Simulation summary

We ran HSE on monoclinic BaCaCuO3(11-1) in #12 (outermost layer Ba, subsurface O, from the bulk band edges) and found that its ionization potential is 3.83 eV.